Computed values

At the GGA-PBE level, K2Te in Fm-3m (+1% biaxial strain in the (110) plane, other dimensions held) shows an E$_{strain}$ of 0.852 meV atom⁻¹ and a mean in-plane stress (negative in compression) of 0.290 GPa. At the HSE06@PBE level, a free-standing 2D crystal of zinc monoxide shows a theoretical bandgap of 2.72 eV.